First-principles data

ZrTiGeSi3 (C2); revPBE (remark: doubtful: it includes the strain energy of another functional's geometry); formation energy per atom -0.47 eV atom⁻¹
Al$_2$NP (P3m1); PBEsol; formation energy per atom -0.69 eV atom⁻¹
NiAl$_5$ (R$\bar{3}$c); MACE-MPA-0 (machine-learned potential); formation energy per atom -0.10 eV atom⁻¹
perovskite YGaO$_3$ (Pnma); LDA (remark: doubtful: it includes the strain energy of another functional's geometry); formation energy per atom -3.10 eV atom⁻¹
SrPbZr$_2$O$_6$ (I$\bar{4}$2m); SevenNet-l3i5 (machine-learned potential); formation energy per atom -2.83 eV atom⁻¹
rhombohedral BiAl3O6 (R3); PBE; formation energy per atom -2.43 eV atom⁻¹
cubic ScPb$_2$TaO$_6$; r²SCAN (remark: doubtful: it includes the strain energy of another functional's geometry); formation energy per atom -2.63 eV atom⁻¹
ordered Ba$_{0.5}$Ca$_{0.5}$HfO$_3$ (P4mm), P4mm chemical order, 67% hetero-pairs; r²SCAN (remark: doubtful: it includes the strain energy of another functional's geometry); formation energy per atom -3.67 eV atom⁻¹